monoclinic cerium niobate by DFT-PBEsol → formation energy -3.11 eV per atom
rhombohedral lanthanum gallate by MACE-MPA-0 (machine-learned potential) → formation energy -2.84 eV per atom
Mn2Co3PtNi2 (No. 25) by r2SCAN+rVV10 → formation energy -0.17 eV per atom
Pd3Au (No. 65) by PET-OMAD-S (machine-learned potential) → formation energy -0.04 eV per atom